DFT results

| crystal | case | theory | remark | segregation energy of cerium relative to the middle of the film, negative if favourable [eV per Ce] |
|---|---|---|---|---|
| a free-standing (001) film of 6 cation layers cut from monoclinic (P21/c) ZrO2 | 2×1 cell, bare, doped with 1 Ce for Zr per 54 Å² cell, dopants in the outermost cation layer | r²SCAN+rVV10 | this method missed its lab check | -0.792 |